Task: estimate the r2SCAN+rVV10 result for WPt3Se8 in C2/m.
Answer: formation energy -0.3 eV per atom

Task: estimate the MS2 result for ZnAl4As4Te in R3m (remark: doubtful: it includes the strain energy of another functional's geometry).
Answer: formation energy -0.5 eV per atom

Task: estimate the SOGGA11 result for Zr3TiC2In2 in P3m1.
Answer: formation energy -0.9 eV per atom

Task: estimate the HSE06 result for Rb4BeAsP in Cm.
Answer: formation energy -0.4 eV per atom

Task: estimate the MACE-MPA-0 (machine-learned potential) result for Sr2BaAsPO8 in R3m.
Answer: formation energy -2.7 eV per atom

Task: estimate the PBEsol result for NaAgTlPO4 in I-4.
Answer: formation energy -1.6 eV per atom

Q: What does r2SCAN give for Cu5O8 in F-43m (remark: doubtful)?
A: The formation energy is -0.4 eV per atom.

Q: What does SCAN give for In2Al3N3P2 in R3m (remark: doubtful: it includes the strain energy of another functional's geometry)?
A: The formation energy is -0.5 eV per atom.

Q: What does RPA@PBEsol give for MgCoIrSn in F-43m (remark: doubtful: it includes the strain energy of another functional's geometry)?
A: The formation energy is -0.2 eV per atom.

Task: estimate the PET-OMAD-S (machine-learned potential) result for TiTa2GeC4 in R3m.
Answer: formation energy -0.2 eV per atom

Q: What does HSE06 give for Cd2Hg4S3Se3 in P3m1?
A: The formation energy is -0.4 eV per atom.

Task: estimate the PET-OMat-S (machine-learned potential) result for Fe14CoPb in Cmmm.
Answer: formation energy 0.1 eV per atom

Task: estimate the PBEsol result for Ba3CoV2O9 in P-3m1.
Answer: formation energy -2.6 eV per atom

Task: estimate the r2SCAN result for Cs2SrSnGeTe4 in Cm.
Answer: formation energy -1.0 eV per atom

Task: estimate the r2SCAN result for Sr2BiSbO2S3 in P-1 (P-1 site ordering, fraction of unlike pairs = 80%).
Answer: formation energy -1.7 eV per atom

Q: What does LDA give for VRhCoPd in Pmmm?
A: The formation energy is -0.2 eV per atom.